First-principles data

Crystal & Symmetry & Case & measured & Method & Remark & Computed E_g [eV] \\
\hline
trigonal Hf4Sb2AsP & P-3m1, trigonal & (11-20) slab, slab thickness = 7.6 Å & - & HISS & - & 0.00 \\
beta-As2Te3 & R-3m & sheet, 3 layers & bulk As2Te3 (amorphous): optical gap = 0.82 eV (298 K, Tauc extrapolation, quadratic law, optical absorption) & MS2 & - & 0.40 \\
cubic Cs2InCrI6 & Fm-3m, cubic & (110) slab, slab thickness = 16.6 Å & - & GGA-PBEsol & not the ground state & 0.68 \\
tetragonal IrCoGa2 & P4/mmm, tetragonal & (110) slab, slab thickness = 4.2 Å & - & HSE & - & 0.00 \\
AgCu & P4/nmm & (100) surface, 7.1 Å film & - & HSE & - & 0.00 \\
NbPb2 & Fddd & - & - & HSE & - & 0.00 \\
monoclinic Hf2NbSnS8 & P2/m, monoclinic & free-standing 2D crystal, number of layers: 2 & - & rVV10 & - & 0.00 \\
Lu3ScC3 & Cc & - & - & HSE & - & 1.20 \\
monoclinic W2Mo8Cr & C2/m, monoclinic & (100) slab, slab thickness = 7.6 Å & - & r2SCAN+rVV10 & - & 0.00 \\
Mg4AgIn5 & - & slab model of the (110) surface, around 9 angstroms thick, outermost indium swapped out for cadmium & - & HSE & - & 0.00 \\
rhombohedral Cu2Sn3 & R-3c, rhombohedral & (0001) slab, slab thickness = 5.2 Å & - & GGA-PBEsol & - & 0.00 \\
tetragonal Zr2CrZn & P4/mmm, tetragonal & - & - & BEEF-vdW & - & 0.00 \\
orthorhombic Ta2Al3 & Fdd2, orthorhombic & (100) slab, slab thickness = 6.8 Å & - & GGA-PBEsol & - & 0.00 \\
LaTiNi2Ge2 & P-3m1 & (11-20) surface, 8.2 Å film & - & r²SCAN & - & 0.00 \\
monoclinic GeSi5 & P21/m, monoclinic & (010) slab, 7.7-Å-thick slab passivated with hydrogen & - & HISS & - & 2.13 \\
monoclinic FeCo2 & P21/m, monoclinic & - & - & GGA-PBEsol & - & 0.00 \\
Hf2VCN2 & P3m1 & (11-20) surface, 6.3 Å film & - & GGA-PBEsol & - & 0.00 \\
orthorhombic La3Pt4Zn2Cd2 & Imm2, orthorhombic & - & - & DFT-LDA & - & 0.00 \\
monoclinic AcLaS4 & Cm, monoclinic & (010) slab, slab thickness = 10.3 Å & - & r²SCAN & - & 2.19 \\
tetragonal iron trialuminide & P42/mnm, tetragonal & (001) slab, slab thickness = 9.4 Å & - & HLE17 & - & 0.00 \\
tetragonal VMoRu & P4/nmm, tetragonal & (100) slab, slab thickness = 12.1 Å & - & r²SCAN & - & 0.00 \\
CoAu2CuSn4 & P3m1 & (11-20) surface, 8.2 Å film & - & HSE & - & 0.00 \\
KMnSb & P4/nmm & (100) surface, 4.5 Å film & - & GGA-PBEsol & not the ground state & 0.00 \\
rhombohedral MnNi3Se6 & R-3, rhombohedral & - & - & HSE & doubtful & 0.00 \\